We ran r2SCAN+rVV10 on SiH4 on the unhydroxylated, clean rutile GeO2(110) slab (coverage 0.93 per nm², intact) (remark: at best metastable, as a reacted form is lower in r2SCAN+rVV10) and found that its shortest bond from adsorbate H to surface Ge is 2.02 Å and its largest change in Si-H bond length on adsorption is 0.034 Å.